DFT results

When a lone Pb adatom on an octahedrally coordinated (1T) SnS2 monolayer is calculated with r2SCAN+rVV10, the d_min(adatom–S) at the lowest-energy adsorption site is 2.78 Å, the adatom z coordinate at its ground-state site, with the clean surface's topmost atom at z = 0 is 1.24 Å, the Bader charge at the most stable site is 0.97 e and the magnitude of the adatom's Hirshfeld magnetic moment (spin only) at the lowest-energy site is 0.00 μB.